Calculations on low-density a-InGaZnO4 (5.24 g/cm³) with interstitial O (site with a peroxo group for q = 0, binding Ga (1.86 Å) and In (2.18 Å) through one O, Zn (2.02 Å) and In (2.18 Å) through the other) with r²SCAN (remark: a learned potential made the glass; not checked against measurements, and a related check on crystals missed; a single hole may be bound too weakly; one site in one model) yield an effective two-electron correlation energy (U_eff) of -0.39 eV.